crystal  space group  system  method  remark  result
Li₂TaNbO₆  R3̄  -1.2% biaxial strain in the (0001) plane  GGA-PBEsol  -  energy relative to the unstrained structure 2.745 meV atom⁻¹; average of the two in-plane principal stresses (tension taken as positive) -3.050 GPa
ordered PtGe₀.₅Si₀.₅  Pmn2₁  +3% biaxial strain in the (001) plane, other dimensions held  PET-MAD-S 1.6 (machine-learned potential)  -  energy relative to the unstrained structure 27.09 meV atom⁻¹; average of the two in-plane principal stresses (tension taken as positive) 8.480 GPa
HfTa₂ZrSi₄  Pmm2  +2% biaxial strain in the (001) plane  SevenNet-l3i5 (machine-learned potential)  doubtful: it relaxed to a cell whose proportions differ from the given one's by over 8%  energy relative to the unstrained structure 6.996 meV atom⁻¹; average of the two in-plane principal stresses (tension taken as positive) 3.193 GPa
siderite (FeCO3)  R-3c  +6.75% shear strain between [1-100] and [0001]  MACE-MPA-0 (machine-learned potential)  -  energy relative to the unstrained structure 3.555 meV atom⁻¹; σ_shear 1.723 GPa
W₃MoTeSe₇  Pm  +3% biaxial strain in the (001) plane  GFN1-xTB (tight binding)  doubtful: it relaxed to a cell whose proportions differ from the given one's by over 8%  energy relative to the unstrained structure 18.55 meV atom⁻¹; average of the two in-plane principal stresses (tension taken as positive) 5.115 GPa
ordered Ge₀.₅Si₀.₅O₂  P2₁2₁2  +1.2% biaxial strain in the (100) plane  GGA-PBEsol  -  energy relative to the unstrained structure 3.780 meV atom⁻¹; average of the two in-plane principal stresses (tension taken as positive) 6.282 GPa
CaSe₂  I4/mmm  +3% uniaxial strain along [001], other dimensions held  PBEsol+D3  -  energy relative to the unstrained structure 3.218 meV atom⁻¹; longitudinal stress in uniaxial tension (+) or compression (−) 1.367 GPa
PbGa2O4  Cc  +0.75% biaxial strain in the (001) plane  DFT-LDA  -  energy relative to the unstrained structure 0.747 meV atom⁻¹; average of the two in-plane principal stresses (tension taken as positive) 1.089 GPa
PtNiGeSi  P4mm  +3% biaxial strain in the (010) plane  PET-OMat-S (machine-learned potential)  -  energy relative to the unstrained structure 11.05 meV atom⁻¹; average of the two in-plane principal stresses (tension taken as positive) 3.845 GPa
TiTaW₂Co₁₂  Amm2  +0.75% biaxial strain in the (001) plane  PET-OMat-S (machine-learned potential)  -  energy relative to the unstrained structure 1.939 meV atom⁻¹; average of the two in-plane principal stresses (tension taken as positive) 3.512 GPa
CuBiSCl2  Cmcm  -3% uniaxial strain along [010], other dimensions held  GGA-PBEsol  doubtful: it relaxed to a cell whose proportions differ from the given one's by over 8%  energy relative to the unstrained structure 3.237 meV atom⁻¹; longitudinal stress in uniaxial tension (+) or compression (−) -1.786 GPa
Pt₃Pd  Cmmm  -1% uniaxial strain along [100]  EAM (force field)  -  energy relative to the unstrained structure 0.934 meV atom⁻¹; longitudinal stress in uniaxial tension (+) or compression (−) -2.023 GPa